Computed values

When Ge₅F₁₂ (space group P2₁/c, #14) is calculated with r2SCAN and r2SCAN+rVV10, the high-frequency dielectric constant is 2.78, the ionic dielectric constant is 17.9, the n is 1.67, the n_max − n_min is 0.028, the optical reflectivity at photon energies below Eg is 0.063 and the electronic dipole polarizability is 21.4 Å³ per formula unit.
When electrons in BaZr2F10 (space group C2/c) is calculated with HSE06 + spin-orbit coupling, the (S²σ/τ)_max at T = 300 K is 7.4 ×10¹⁰ W/(m K² s), the (S²σ/τ)_max at T = 600 K is 12 ×10¹⁰ W/(m K² s) and the (S²σ/τ)_max at T = 900 K is 13 ×10¹⁰ W/(m K² s).
When CuGa₅Se₈ (space group P-42m, #111) (T/K = 300) is calculated with r²SCAN, the 50% quantile of the κL-weighted phonon frequency distribution is 39 cm⁻¹ and the 90% quantile of the κL-weighted phonon frequency distribution is 79 cm⁻¹.
We ran r²SCAN on BaCaGa4O8 (space group Imm2) and found that its specific isochoric heat capacity cv at T = 298 K is 0.459 kJ/(kg K).
When SrAg₂SnSe₂S₂ (space group C2, #5) is calculated with r2SCAN+rVV10, the vibrational Helmholtz energy A_vib at 50 K is 24 meV per atom, the vibrational Helmholtz energy A_vib at 100 K is 16 meV per atom, the vibrational Helmholtz energy A_vib at 200 K is -11 meV per atom, the vibrational Helmholtz energy A_vib at 298 K is -49 meV per atom, the vibrational Helmholtz energy A_vib at 600 K is -211 meV per atom and the vibrational Helmholtz energy A_vib at 1000 K is -484 meV per atom.
When Ca₂MgAsP (space group Cmc2₁, #36) is calculated with r²SCAN, the specific isochoric heat capacity cv at T = 298 K is 0.547 kJ/(kg K).
We ran r2SCAN and HSE06 on CuSnF₆ (space group P-1, #2) and found that its εs is 5.3.
When the Si 2p3/2 core level of Sr2Sc2Si2O (space group I4/mmm) is calculated with HSE (remark: The crystal has few states at the Fermi level, so the lifted electron may raise that level in the supercell, and the energy with it. In r2SCAN such crystals' lines lay up to 0.8 eV above those with the electron taken out), the binding energy relative to the Fermi level is 98.03 eV.
When Ba3SrGe2 (space group Ibam) is calculated with r2SCAN + spin-orbit coupling (remark: The undoped crystal's own electrons and holes change the coefficient by 10 μV/K or more up to 10¹⁹ per cm³ at 300 K, up to 10¹⁹ at 600 K and up to 10²⁰ at 900 K, and the second set's often at heavier doping and lower temperature too. Those values, of which some even have their sign reversed, hang on the gap, and on giving electrons and holes the same relaxation time. r2SCAN usually makes a gap too narrow. HSE06 gives these bands a gap of 0.24 eV), the intrinsic σ/τ along c at 300 K is 0.24 ×10¹⁸ per Ω m s, the intrinsic σ/τ along c at 600 K is 1.4 ×10¹⁸ per Ω m s and the intrinsic σ/τ along c at 900 K is 3.3 ×10¹⁸ per Ω m s.
We ran HSE on CeScS₃ (space group Pnma, #62) and found that its high-frequency dielectric constant is 6.78, its n is 2.60, its n_max − n_min is 0.074, its optical reflectivity at photon energies below Eg is 0.198 and its electronic dipole polarizability is 17.7 Å³ per formula unit.
When KHg₂O₂I (space group P6₂22, #180) is calculated with r2SCAN+rVV10, the specific isochoric heat capacity cv at T = 298 K is 0.221 kJ/(kg K).
When ZnMoN2 (space group P63mc) is calculated with r²SCAN, the averaged Zn self-IFC is 166 N/m, the averaged Mo self-IFC is 578 N/m and the averaged N self-IFC is 285 N/m.